According to DFT (LDA), orthorhombic Hf2 O8 Ta1 Ti1 (#25) has a largest atomic spin magnetic moment of 0.745 Bohr magnetons.
At the DFT (LDA) level, rutile GeO2 (#136) (uniaxial strain ε = -1.5% along [001]) shows a total energy per atom referenced to zero strain of 2.933 meV/atom and a σ_uniaxial (tensile > 0) of -6.979 GPa.
Measurements on La1 O3 Ti1 (phase not stated) find a band gap of 0.2 eV (antiferromagnetic insulating state, below 125 K). According to DFT-r2SCAN, trigonal La1 O3 Ti1 (#156) has a calculated band gap E_g of 0.00 eV.
According to DFT-PBE, GaScO3 (R3c) has a calculated band gap E_g of 3.57 eV.
According to PET-OMat-S (machine-learned potential), monoclinic Al4 Bi1 Sb3 (#8) (remark: without LO-TO splitting) has a top zone-centre optical mode of 313 1/cm.
At the DFT-PBE level, HoRh3Ni3Si4 (P-6m2) (remark: 4f levels left out) shows a calculated band gap on the k-point mesh, which may exceed the true gap (0 if below 0.1 eV) of 0.00 eV.
According to DFT-PBEsol, monoclinic As1 In3 P1 Sb1 (#8) (under biaxial strain of -2.4% in the (001) plane) has a volume per atom of 29.1 Å3/atom.
According to PET-OMat-S (machine-learned potential), tetragonal Cu1 Se3 (#123) (remark: doubtful: it includes the strain energy of another functional's geometry) has a heat of formation of 0.11 eV atom⁻¹.